CsAgAsCl6 in C2, +0.5% uniaxial strain along [001]; r2SCAN+SOC (remark: doubtful: the average over energy may be far from the value at the Fermi level itself, and can even change the other way); density of states within about 0.2 eV of the Fermi level 0.581 states/eV per atom
IrTi2 in #139; r²SCAN; density of states within about 0.2 eV of the Fermi level 0.403 states/eV per atom; mean Fermi velocity 4.575 10⁵ m/s
Sn2Cu2Ca in #12; HSE; density of states within about 0.2 eV of the Fermi level 0.280 states/eV per atom
CoRuTa in #194, +3% uniaxial strain along [0001], other dimensions held; DFT-LDA; density of states within about 0.2 eV of the Fermi level 0.676 states/eV per atom; energy relative to the unstrained cell 17.05 meV/atom; uniaxial stress, positive in tension 13.41 GPa
Zn2Ni3Y in #191; HISS; density of states within about 0.2 eV of the Fermi level 0.383 states/eV per atom
BiSnCu in #186, at 4 GPa; HSE (remark: doubtful: it relaxed to a cell whose proportions differ from the given one's by over 8%); density of states within about 0.2 eV of the Fermi level 0.339 states/eV per atom
titanium(IV) telluride (TiTe2) in #166; r2SCAN+rVV10; density of states within about 0.2 eV of the Fermi level 0.412 states/eV per atom; mean Fermi velocity 4.016 10⁵ m/s
TiCu4 in I4/m; r²SCAN; density of states within about 0.2 eV of the Fermi level 0.485 states/eV per atom; Drude plasma energy (mean over directions) 3.255 eV; Drude plasma energy (in the basal plane) 2.839 eV; Drude plasma energy (along c) 3.957 eV; resistivity times mean free path, ρλ (mean over directions) 19.30 10⁻¹⁶ Ω m²; resistivity times mean free path, ρλ (in the basal plane) 26.59 10⁻¹⁶ Ω m²